Nb7HfN8 (#65) / DFT-r2SCAN / density of states within about 0.4 eV of the Fermi level: 0.416 states/eV per atom